Mn1 Nb4 O12 in P1 / r²SCAN+U / hole mass (at 4° from a): 3.1 m_e / hole mass (at 7° from b): 7.7 m_e / hole mass (at 6° from the normal to the ab plane): 26 m_e
Cs2U3S8 in C2/m / r²SCAN+rVV10 / hole mass (along b): 0.65 m_e / hole mass (along c): 12 m_e
Co1 Mg1 Mn3 O8 in C2/m / r²SCAN+U / hole mass (at 9° from [10−1]): 1.1 m_e / hole mass (along b): 1.4 m_e / hole mass (at 26° from [101]): 2.2 m_e
In1 O6 Sr2 Ta1 in I4/m / r2SCAN meta-GGA / hole mass (in the ab plane): 3.7 m_e / hole mass (along c): 1.8 m_e